Calculations on an O atom (bonded to 3 In and 1 Ga; 2.78 Å from the defect) at interstitial H (charge +1; as a hydroxyl; nearest metals In at 2.6 Å, In at 2.6 Å, In at 2.8 Å, Ga at 3.3 Å and In at 3.3 Å) in amorphous InGaZnO4 with r2SCAN (remark: not checked against measurements; a learned potential made the glass; without the cell's charged background, about 0.2 eV higher per unit of positive charge; with the core hole its sign may differ) yield a ΔEB(O 1s, initial state) with respect to the pristine-film O average of 0.52 eV and an initial-state O 1s core-level binding energy shift relative to the same atom in the defect-free structure of 0.27 eV. Calculations on a C atom (in a molecule with no bond to the surface; bonded to 3 H and O) of intact adsorbed MeOH on low-cristobalite SiO2 (101) facet carrying trimethylsilyloxy groups at 2.4/nm² and OH at 2.4/nm² (θ = 0.61 nm⁻²) with r²SCAN+rVV10 (remark: one of several forms of this termination) yield a r(C-H) of 1.09 angstrom, a r(C-O) of 1.43 angstrom and a vertical distance above the highest heavy atom of the adsorbate-free surface of -1.3 angstrom.